First-principles data

tetragonal zirconia, substitutional Nb impurity at the Zr site (NbZr)
functional: DFT-r2SCAN
remark: this charge state isn't settled
distance from the Nb atom to its nearest neighbour, O (charge -3): 2.11 Å
displacement of the Nb atom from the lattice site (charge -3): 0.45 Å